Task: estimate the vdW-DF result for SiPb [P6_3mc, hexagonal].
Answer: volume 33.2 Å³/atom

Q: What does CHGNet 0.3.0 (machine-learned potential) give for cubic BaTiO3 (under biaxial strain of -1.2% in the (001) plane)?
A: The strain energy Es is 3.288 meV/atom and the mean in-plane stress σ∥ (positive = tensile) is -3.348 GPa.